With r2SCAN+rVV10, we obtain for the band of the symmetric N-C stretch of CH3 bonded to N (2 modes per cell) at the reacting site after the step O-H* + HfCp(NMe2)3 → O-Hf(C5H5)(NMe2)2* + HNMe2 on (101) surface of α-cristobalite SiO2 with 4.9 Q³ silanols/nm² (supercell cross-section 1.6 nm²) (remark: such values missed their lab check in r2SCAN+rVV10; the product may have lower forms) a harmonic wavenumber of the band's lowest mode of 938 cm-1, a harmonic wavenumber of the band's highest mode of 963 cm-1, a harmonic wavenumber (as seen by a field normal to the surface) of 938 cm-1 and a harmonic wavenumber (as seen by a field parallel to the surface) of 948 cm-1.